DFT results

rev-vdW-DF2 run on the reaction Ni(CH2CHCH)(Cp)* → Ni(Cp)* + CH2CHCH* on Ni/Si-terminated NiSi(010) (axes b < a < c) finished: stretched Ni-C bond length in the TS geometry (bond breaking) = 3.02 Å, magnitude of the imaginary vibrational wavenumber at the saddle point, slab kept rigid = 105 cm^-1, transition-state net Bader charge of the adsorbate = -2.45 e, ZPE difference between transition state and initial state = -0.05 eV